DFT results

Ta substituting for Si at the coincidence interface of Si-terminated CoSi2(111) with Ta-terminated WC-type TaN(0001), solute coverage 1 atom per 0.86 nm², 7:12 coincidence cell, 10.9° rotation, TaN strained -2.2% and -2.2% by RPBE (remark: not checked against measurements; an idealized interface, with no sites tried inside the TaN) => segregation energy at the most stable site, relative to a substitutional site in bulk CoSi2 (negative = favorable segregation) -0.55 eV
P substituting for Co at the Σ3 (112)[1-10] symmetric tilt grain boundary in fluorite CoSi2, one solute atom per 1.04 nm² by DFT (r2SCAN) (remark: not checked against measurements) => segregation energy at the most stable site, relative to a substitutional site in bulk CoSi2 (negative = favorable segregation) -0.52 eV